* oxygen vacancy in amorphous gallium–zinc oxide (Ga:Zn atomic ratio 1:5), simulation cell of 150 atoms, sample ID 6, Fermi level at the conduction band bottom, energies vs. ½O<sub>2</sub>: HISS (remark: a learned potential made the glass; not checked against measurements; corrected for the glass's own relaxation) sum of the lowest formation energy and the long-range migration barrier, charge +2 4.91 eV
* oxygen vacancy (V_O) in amorphous indium gallium zinc oxide with In:Ga:Zn = 2:3:1, simulation cell of 174 atoms, sample ID 3, Fermi level at the conduction band bottom, energies vs. ½O<sub>2</sub>: HISS (remark: a learned potential made the glass; not checked against measurements) sum of the lowest formation energy and the long-range migration barrier, charge +2 4.78 eV